Computed values

Ag16FeAl7B8O32 in I-4
functional: HSE06
calculated Eg: 2.20 eV

calcium beryllium zinc phosphide (Ca2BeZn3P4) in P21/m, monoclinic
functional: evGW0
calculated Eg: 1.84 eV

Zr3C2Te in P-3m1, trigonal
functional: r2SCAN
calculated Eg: 0.00 eV

ThAl3 in Pm-3m
functional: r2SCAN
calculated Eg: 0.00 eV
experiment: ThAl3 (P63/mmc): band gap 0 eV (a metal, no gap)

Nb5Ga2C4 in P63/mmc
functional: r2SCAN
calculated Eg: 0.00 eV

rhombohedral Al4C3 in R-3m
functional: HSE06
calculated Eg: 2.15 eV
experiment: band gap 3.0 eV (approximate value)

PdCO3 in P21/m, monoclinic
functional: HSE06+D3
calculated Eg: 1.98 eV

Sr3B2N4 in I4/mmm
functional: r2SCAN
calculated Eg: 2.41 eV

rubidium vanadium sulfide (RbV18S4) in P4/mmm, tetragonal
functional: r2SCAN
calculated Eg: 0.00 eV

Cu3BiGd11KO24 in P1, triclinic
functional: HSE06
calculated Eg: 2.42 eV

lithium nitridoferrate(III) in Ibam, orthorhombic
functional: r2SCAN
calculated Eg: 1.74 eV

Ba2B4Se13 in P21/c, monoclinic
functional: HSE06
calculated Eg: 2.31 eV